Computed values

rev-vdW-DF2 predicts that tetragonal In2BiSb in I-42d, no. 122 has a density of 6.22 g/cc, a formation energy ΔE_cp relative to the most competing phases of 29 meV atom⁻¹ and a density of states at the Fermi level of 0.03 per eV per atom.

HSE06 predicts that tetragonal ordered RaZr0.25Ti0.75O3 in I4mm, no. 107 has a density of 7.90 g/cc and a formation energy ΔE_cp relative to the most competing phases of 20 meV atom⁻¹.

r2SCAN gives cubic AgHg12 in Im-3, no. 204 a density of 12.76 g/cc, a cohesive energy (E_coh) of 0.62 eV per atom and a density of states at the Fermi level of 0.22 per eV per atom.

r2SCAN+rVV10 gives pyrite-type CdSe2 in Pa-3 a density of 6.14 g/cc, a formation energy ΔE_cp relative to the most competing phases of 18 meV atom⁻¹ and a cohesive energy (E_coh) of 2.71 eV per atom.

r2SCAN predicts that Sc2InAl2 in P4/mbm has a density of 4.17 g/cc, a formation energy ΔE_cp relative to the most competing phases of 89 meV atom⁻¹, a cohesive energy (E_coh) of 3.98 eV per atom and a density of states at the Fermi level of 0.57 per eV per atom.

r2SCAN+rVV10 predicts that orthorhombic CdSbS2Cl in Pnma, no. 62 has a density of 4.76 g/cc, a formation energy ΔE_cp relative to the most competing phases of -22 meV atom⁻¹ and a cohesive energy (E_coh) of 3.09 eV per atom.

r2SCAN predicts that Mg2FeAlPO3 in P4/nmm has a density of 3.91 g/cc, a formation energy ΔE_cp relative to the most competing phases of 269 meV atom⁻¹, a cohesive energy (E_coh) of 5.01 eV per atom and a density of states at the Fermi level of 0.01 per eV per atom.

r2SCAN gives rhombohedral Sc4SiS2 in R-3m, no. 166 a density of 3.23 g/cc, a formation energy ΔE_cp relative to the most competing phases of 164 meV atom⁻¹, a cohesive energy (E_coh) of 5.17 eV per atom and a density of states at the Fermi level of 0.43 per eV per atom.